DFT results

crystal & space group & theory & refractive index at long wavelengths & electronic permittivity & refractive index at 589 nm & birefringence at long wavelengths & birefringence at 589 nm & Abbe number \\
\hline
C₁₃H₁₃CuN₃O₃ & P2₁ & r²SCAN+rVV10 shifted to the HSE06 gap & 1.77 & 3.15 & 1.83 & 0.342 & 0.379 & 18 \\